compound & symmetry & case & method & cell volume per atom [Å³ per atom] \\
\hline
Co2RuPdSi8 & Pmm2 & - & MACE-MPA-0 (machine-learned potential) & 14 \\
YSc2AlN4 & I4/mmm & +2% uniaxial strain along [100] & PBEsol & 12 \\
WTeO6 & Pmm2 & - & PET-MAD-S 1.6 (machine-learned potential) & 14 \\
TiSi3O8 & P3m1 & +1.2% uniaxial strain along [1-100] & PBEsol & 19 \\
Mg2ZnO3 & P-3m1 & +1.2% biaxial strain in the (0001) plane & PET-OMAD-S+D3(BJ) (machine-learned potential) & 9 \\
ordered Zr0.5Ti0.5Ge0.5Si0.5S4 & I-4m2 & at 10 GPa & PBEsol & 19 \\
In2B2P3As & Pmm2 & - & PET-MAD-S 1.6 (machine-learned potential) & 18 \\
Zr2TiSiO8 & I-4m2 & +1% biaxial strain in the (001) plane & MACE-MPA-0 (machine-learned potential) & 12 \\
Mg5ZnS6 & R3 & - & SevenNet-l3i5 (machine-learned potential) & 23 \\
CuGaAsBr & I2_12_12_1 & -0.75% uniaxial strain along [100] & PW91 & 25 \\
Ge2SiC & P-4m2 & -1% biaxial strain in the (100) plane & optB86b-vdW & 16 \\
Ga4PN3 & P-43m & -1% biaxial strain in the (111) plane & PET-OMAD-S (machine-learned potential) & 13 \\